Task: estimate the rev-vdW-DF2 result for Ti(CH3NCH2)(N(CH3)2)3 adsorbed on Si/Ti-terminated C54-TiSi2(131) (axes a < b < c).
Answer: shortest interfacial Ti–Si bond, adsorbate Ti to surface Si 2.72 Å, shortest bond between an Ti atom of the adsorbate and an Ti atom of the surface 3.14 Å, shortest interfacial C–Si bond, adsorbate C to surface Si 2.00 Å, shortest interfacial C–Ti bond, adsorbate C to surface Ti 2.52 Å, shortest interfacial H–Ti bond, adsorbate H to surface Ti 2.04 Å and shortest interfacial N–Si bond, adsorbate N to surface Si 1.89 Å